DFT results

compound  symmetry  system  functional  remark  result
β-Si3N4  P63/m, No. 176  substitutional Sb impurity at the Si site (Sb_Si), in its lowest form at each charge  HSE06  not checked against measurements  ε(+1/-1) − E_VBM at ΔV/V = -1.5% (hydrostatic) 2.882 eV; ε(+1/-1) − E_VBM at ΔV/V = +1.5% (hydrostatic) 2.901 eV; Fermi level above E_V at which the stable charge state changes between +1 and -1, with -2% biaxial strain in the (001) plane 2.963 eV; Fermi level above E_V at which the stable charge state changes between +1 and -1, with +2% biaxial strain in the (001) plane 2.776 eV; thermodynamic transition level (+1/-1) relative to the valence band maximum, uniaxial stress along [100] giving -1% strain, energetically preferred orientation 2.851 eV; thermodynamic transition level (+1/-1) relative to the valence band maximum, uniaxial stress along [100] giving +1% strain, energetically preferred orientation 2.821 eV
Si(100)-(2×1) surface with every surface dimer terminated by one H per atom  -  etch step (*Si)2(*SiH)SiF + H2O(g) → (*Si)(*SiH)SiF(OH) + *SiH (H2O breaking the Si-Si back bond), 1.18 nm² cell  r²SCAN+rVV10  -  silicon-oxygen distance in the transition-state geometry, for the bond that forms 1.81 Å; silicon-hydrogen distance in the transition-state geometry, for the bond that forms 1.93 Å; oxygen-hydrogen distance in the transition-state geometry, for the bond that breaks 1.11 Å; Si-Si distance at the transition state, a bond that the reaction breaks 3.05 Å; lower limit of the imaginary vibrational frequency at the transition state 616 cm^-1
the gas-phase oxygen transfer MoI4 + N2O → MoOI4 + N2  -  -  ωB97M-V//ωB97X-D3(BJ)  this method missed its lab check on activation energies; spin-contaminated  activation enthalpy at 298 K relative to the separated reactants on the singlet surface 154.0 kJ mol⁻¹
gas-phase dissociation EtPO3H2 → CH3CHP(O)(OH)2 + H  -  parent molecule: ethylphosphonic acid  CCSD(T)//ωB97X-D3(BJ)  not checked against measurements  BDE(0 K) 4.23 eV
wurtzite Zn0.67Mg0.33O with S on 4.17% of the anion sites  -  stress-free, one quasi-random Zn32Mg16O46S2 cell  LDA  not checked against measurements  v_L along c at constant D 6.81 km s⁻¹
gaseous Sc(OMe)2  -  name: dimethoxoscandium  r²SCAN-D4//ωB97X-D3(BJ)  not checked against measurements  vertical IP 5.69 eV; adiabatic ionization potential 5.60 eV; electron affinity (vertical) 0.43 eV; adiabatic EA 0.49 eV; vertical detachment energy of the anion 0.49 eV
first transition state in the aqueous cleavage of the Si-O bond of SiF3-OSiH3 (a cluster model of SiO2) by HF2⁻ with NH4⁺  -  3 further explicit waters, etchant at 1 mol/L, its parts already together, associative path; at this point: Si-F forms and H transfer  B3LYP-D4/C-PCM  -  Si–O_LG distance (LG: leaving group) 1.594 Å; modulus of the imaginary frequency ω_i 98 cm^-1; length of the partially formed Si-F bond 2.340 Å; angle between the incoming and leaving groups at the reaction center 81 deg
clean Si(001)-(2×1) surface  -  reaction AsH3(g) → AsH2* + H* (dissociative adsorption; AsH2 goes to the Si atom and H to the Ge atom) at neighbouring atoms of two dimers in one row (bare Si and bare Ge), 2.36 nm² cell  rev-vdW-DF2//r²SCAN+rVV10  not checked against measurements  reactant adsorption energy (negative if bound) -0.82 eV